{"formula": "Si", "sg": "Fd-3m", "case": "periodically ordered alloy containing 1 Te_Si per 16 Si lattice sites, cell formula Si15Te, SG R3m, charge 0, tensile axis [111], other σ_ij = 0", "xc": "HSE06 on r²SCAN geometries", "remark": "the cell distorts with no load, and only one orientation of that was followed; a metastable form, as the cell has a lower one with no load; on a coarse k-mesh that may miss the band edges", "HOMO–LUMO gap at the maximum r2SCAN stress (zero if the dopant introduces carriers) [eV]": 0.00}
{"formula": "InAs", "sg": "F-43m", "case": "[111] compression with full transverse and shear relaxation", "xc": "r²SCAN", "remark": "on a k-mesh that may miss the band edges", "theoretical energy gap E_g when compressively strained by 0% [eV]": 0.00, "theoretical energy gap E_g when compressively strained by 0.8% [eV]": 0.00, "theoretical energy gap E_g when compressively strained by 2% [eV]": 0.11, "theoretical energy gap E_g when compressively strained by 4% [eV]": 0.16, "theoretical energy gap E_g when compressively strained by 6% [eV]": 0.21, "theoretical energy gap E_g when compressively strained by 8% [eV]": 0.16}